Simulation summary

We ran HSE06 (relaxed in HSE06) + transition-state theory with r2SCAN prefactors on an O vacancy with one H inside, in amorphous InMgO (cation ratio In:Mg = 5:1) (site-averaged value) (remark: a learned potential made the glass; not checked against measurements) and found that its log10 of the lowest-barrier hop's rate per second (charge +1, from H on metal to a hydroxyl, at 100 °C) is -0.8, its log10 of the lowest-barrier hop's rate per second (charge +1, from H on metal to a hydroxyl, at 250 °C) is 3.2 and its log10 of the lowest-barrier hop's rate per second (charge +1, from H on metal to a hydroxyl, at 400 °C) is 5.4.
When interstitial H in a-InGaZnO₄ cooled at a rate of 3 K ps⁻¹ (site-averaged value) is calculated with HSE06 + transition-state theory with r2SCAN prefactors (remark: a learned potential made the glass; not checked against measurements; leaves out hops that are too fast for the theory, which lowers the mean), the log10 of the lowest-barrier hop's rate per second (charge +1, the proton moves to another O, at 400 °C) is 8.3.
We ran DD-PBE0 + transition-state theory with r2SCAN prefactors on interstitial hydrogen in amorphous indium gallium magnesium oxide (In:Ga:Mg = 1:1:1) (site-averaged value) (remark: a learned potential made the glass; not checked against measurements; only 9 of 18 sites gave a value; a larger cell would probably lower r2SCAN's barrier at some sites) and found that its log10 of the lowest-barrier hop's rate per second (charge -1, from H on metal to a hydroxyl, at 100 °C) is -2.1, its log10 of the lowest-barrier hop's rate per second (charge -1, from H on metal to a hydroxyl, at 250 °C) is 2.2 and its log10 of the lowest-barrier hop's rate per second (charge -1, from H on metal to a hydroxyl, at 400 °C) is 4.7.
When interstitial fluorine in amorphous indium gallium zinc oxide (In:Ga:Zn = 1:1:2) (site-averaged value) is calculated with HISS + transition-state theory with r2SCAN prefactors (remark: a learned potential made the glass; not checked against measurements; a lower hop is often missed; one hop doesn't show how mobile it is), the log10 of the lowest-barrier hop's rate per second (charge -1, F moves to another place, at 100 °C) is -2.4, the log10 of the lowest-barrier hop's rate per second (charge -1, F moves to another place, at 250 °C) is 2.0 and the log10 of the lowest-barrier hop's rate per second (charge -1, F moves to another place, at 400 °C) is 4.4.
We ran DD-PBE0 + transition-state theory with r2SCAN prefactors on O vacancy in amorphous In–Ga–Sn–O with a cation ratio In:Ga:Sn of 4:1:1 (site-averaged value) (remark: a learned potential made the glass; not checked against measurements; only 6 of 24 sites gave a value; in r2SCAN it would probably ionise first at most sites; a larger cell would probably lower r2SCAN's barrier at some sites) and found that its log10 of the lowest-barrier hop's rate per second (charge 0, the vacancy moves, at 100 °C) is -10.1, its log10 of the lowest-barrier hop's rate per second (charge 0, the vacancy moves, at 250 °C) is -3.5 and its log10 of the lowest-barrier hop's rate per second (charge 0, the vacancy moves, at 400 °C) is 0.2.
We ran r2SCAN + transition-state theory on oxygen vacancy (V_O) in amorphous indium gallium oxide with In:Ga = 1:5 (site-averaged value) (remark: a learned potential made the glass; not checked against measurements; leaves out hops that are too fast for the theory, which lowers the mean) and found that its log10 of the lowest-barrier hop's rate per second (charge +2, the vacancy moves, at 100 °C) is 2.9, its log10 of the lowest-barrier hop's rate per second (charge +2, the vacancy moves, at 250 °C) is 5.7 and its log10 of the lowest-barrier hop's rate per second (charge +2, the vacancy moves, at 400 °C) is 7.3.
When an O vacancy with one H inside, in amorphous SnZnO (cation ratio Sn:Zn = 1:1) (site-averaged value) is calculated with DD-PBE0 + transition-state theory with r2SCAN prefactors (remark: a learned potential made the glass; not checked against measurements; only 4 of 12 sites gave a value), the log10 of the lowest-barrier hop's rate per second (charge +1, H moves among the metals, at 100 °C) is -2.3, the log10 of the lowest-barrier hop's rate per second (charge +1, H moves among the metals, at 250 °C) is 2.1 and the log10 of the lowest-barrier hop's rate per second (charge +1, H moves among the metals, at 400 °C) is 4.5.
We ran r2SCAN + transition-state theory on interstitial chlorine in amorphous indium gallium oxide (In:Ga = 2:1) (site-averaged value) (remark: a learned potential made the glass; not checked against measurements; a lower hop is often missed; one hop doesn't show how mobile it is) and found that its log10 of the lowest-barrier hop's rate per second (charge -1, Cl moves to another place, at 100 °C) is -5.3, its log10 of the lowest-barrier hop's rate per second (charge -1, Cl moves to another place, at 250 °C) is -0.1 and its log10 of the lowest-barrier hop's rate per second (charge -1, Cl moves to another place, at 400 °C) is 2.7.
When Cl_O in amorphous In-Ga-Zn-O (In:Ga:Zn = 1:1:4) (site-averaged value) is calculated with HSE06 + transition-state theory with r2SCAN prefactors (remark: a learned potential made the glass; not checked against measurements; a lower hop is often missed; one hop doesn't show how mobile it is), the log10 of the lowest-barrier hop's rate per second (charge +1, Cl moves to another place, at 100 °C) is -5.2, the log10 of the lowest-barrier hop's rate per second (charge +1, Cl moves to another place, at 250 °C) is 0.0 and the log10 of the lowest-barrier hop's rate per second (charge +1, Cl moves to another place, at 400 °C) is 2.8.
When an O vacancy in amorphous In-Ga-Sn oxide (In:Ga:Sn = 1:1:1) (mean over sites) is calculated with DD-PBE0 + transition-state theory with r2SCAN prefactors (remark: a learned potential made the glass; not checked against measurements), the log10 of the lowest-barrier hop's rate per second (charge +2, the vacancy moves, at 100 °C) is 2.4, the log10 of the lowest-barrier hop's rate per second (charge +2, the vacancy moves, at 250 °C) is 5.5 and the log10 of the lowest-barrier hop's rate per second (charge +2, the vacancy moves, at 400 °C) is 7.2.
When oxygen vacancy (V_O) in amorphous gallium zinc oxide with Ga:Zn = 2:1 (site-averaged value) is calculated with HISS + transition-state theory with r2SCAN prefactors (remark: a learned potential made the glass; not checked against measurements; in r2SCAN it would probably ionise first at most sites; a larger cell would probably lower r2SCAN's barrier at some sites), the log10 of the lowest-barrier hop's rate per second (charge 0, the vacancy moves, at 100 °C) is -15.8, the log10 of the lowest-barrier hop's rate per second (charge 0, the vacancy moves, at 250 °C) is -7.3 and the log10 of the lowest-barrier hop's rate per second (charge 0, the vacancy moves, at 400 °C) is -2.6.
When hydrogen-occupied oxygen vacancy (one H) in a-In-Ga-Zn-O, metal atomic ratio In:Ga:Zn = 4:2:3 (site-averaged value) is calculated with HSE06 + transition-state theory with r2SCAN prefactors (remark: a learned potential made the glass; not checked against measurements; in r2SCAN it would probably ionise first at some sites), the log10 of the lowest-barrier hop's rate per second (charge +1, H moves among the metals, at 100 °C) is -9.6, the log10 of the lowest-barrier hop's rate per second (charge +1, H moves among the metals, at 250 °C) is -3.0 and the log10 of the lowest-barrier hop's rate per second (charge +1, H moves among the metals, at 400 °C) is 0.6.